Calculated properties

| Compound | Space group | System | Functional | Remark | Bulk modulus K [GPa] | experimental value |
|---|---|---|---|---|---|---|
| Ta8Ru3Cd | P4/mmm | - | PBEsol | - | 219 | - |
| fluorite neptunium dioxide | - | - | rVV10+U | doubtful | 199 | bulk modulus 200 GPa |
| TaNb2SiGe5 | C2, #5 | - | PET-MAD-S 1.6 (machine-learned potential) | - | 145 | - |
| Sc4Ag2ZnAl | R-3m | - | r2SCAN | - | 85 | - |
| NiSrBr6 | R-3, #148 | - | HSE06 | - | 21 | - |
| PbPtSr | P63/mmc, #194 | - | MACE-MPA-0 (machine-learned potential) | - | 47 | - |
| Kr (krypton) | Fm-3m, #225 | - | LDA | - | 7 | Kr (solid, Fm-3m): bulk modulus 3.45 GPa (0 K, zero-temperature value) |
| CoIr2W | Ama2, #40 | - | SevenNet-0 (machine-learned potential) | - | 290 | - |
| C4H8N10S8 | P-1, #2 | - | HSE06+D3(BJ) | - | 17 | - |
| Ru3LiC | Pm-3m, #221 | - | r2SCAN | - | 221 | - |
| Ga12Nb | Im-3, #204 | - | PBEsol | - | 78 | - |
| TiGd3O | P-4m2, #115 | - | MACE-MPA-0 (machine-learned potential) | - | 71 | - |
| GaLaCaGe | Amm2, #38 | fixed CaLaGaSi cell | r2SCAN | - | 59 | - |
| IrCoMoGe | F-43m, #216 | - | PBEsol | - | 272 | - |
| Al3Y2 | Cmcm, #63 | - | PBEsol | - | 72 | - |
| TaCo2Al5 | I4/mmm | - | HSE06 | - | 162 | - |